compound	space group	functional	remark	static dielectric constant ε$_0$
SrCoO$_6$Cl	P312	GGA-PBEsol	doubtful	13.1